{"formula": "Hf2O3Se", "sg": "P2_1, #4", "case": "gap: HSE06, wavelength: 589, thickness: 500", "xc": "an independent-particle absorption spectrum (r2SCAN+rVV10, shifted to HSE06's gap)", "calculated height of the onset of absorption above the band gap [eV]": 0.16, "refractive index at 589 nm": 2.47, "birefringence at 589 nm": 0.112}
{"formula": "BaMg2P2", "sg": "P-3m1, #164", "xc": "an independent-particle absorption spectrum (r2SCAN, shifted to G0W0's gap)", "calculated height of the onset of absorption above the band gap [eV]": 0.68, "birefringence at 589 nm": 0.061, "refractive index at 589 nm": 2.85}